First-principles data

Mg-doped Σ11 (113)[1-10] symmetric tilt grain boundary in fcc Rh, one segregated atom for every 0.84 nm² of boundary; r²SCAN (remark: not checked against measurements); solute energy at the fracture surface, left in place after cleavage, relative to substitutional solution in bulk Rh (negative = segregates) -0.83 eV